First-principles data

Task: estimate the LDA result for the (11-20) surface of CrAlF6 in R-3 (7.4 Å film).
Answer: electron affinity χ 7.10 eV

Task: estimate the HSEsol result for a two-dimensional (2D) nanosheet of Zn2CdSe3.
Answer: electron affinity χ 3.57 eV

Q: What does AM05 give for the (001) surface of CuBaAs in P213, no. 198 (film 13.2 angstroms in thickness)?
A: The electron affinity χ is 1.65 eV.

Task: estimate the r2SCAN+rVV10 result for the (010) surface of Na3Fr2Br5 in C2/m, no. 12 (film 9.3 angstroms in thickness).
Answer: electron affinity χ 1.79 eV

Task: estimate the PBEsol+D3 result for the (100) surface of ZnCa2NAs in P21/m, no. 11 (film 19.0 angstroms in thickness).
Answer: electron affinity χ 1.16 eV

Task: estimate the rSCAN result for the (110) surface of Rb2PdH2 in I4/mmm (9.0 Å film).
Answer: electron affinity χ 1.69 eV

Task: estimate the WC result for the (110) surface of Pb2CdSSe2 in I4mm (11.9 Å film).
Answer: electron affinity χ 4.05 eV

Q: What does r2SCAN+SOC give for a sheet of Mo2S2SeTe (remark: doubtful)?
A: The electron affinity χ is 3.86 eV.